The initial uptake of tricarbonyl(trimethylenemethane)ruthenium after the inhibitor butylphosphonic acid (100 Pa; a full layer wherever it stays) on TiN(111) with a full O layer on the sites of the next N layer and one third of the O terminated by H, versus amorphous SiO2 (4.1 OH/nm²) (p_precursor = 10 Pa) was studied in transition-state theory on rev-vdW-DF2//r2SCAN+rVV10 (no better than guessing on published processes) (remark: this method missed its lab check on sticking probabilities; first steps on ideal surfaces, not a film's selectivity; one patch of a glass that a learned potential made; the reference surface relaxed to a lower form; the slab has a lower form; this approach missed its lab check on selectivity; uptake on SiO2 may be too high; uptake on oxidised TiN is rough), where its log10 of the uptake rate on oxidised TiN over that on SiO2 (150 °C) equals 6.2 and its log10 of the uptake rate on oxidised TiN over that on SiO2 (250 °C) equals 4.9.